With GGA-PBEsol, we obtain for a neutral Sb vacancy (next to 1 Ga and 3 In) in In2GaSb3 (P3m1) (24-atom cell, from the pure elements) an energy of formation of 2.0 eV.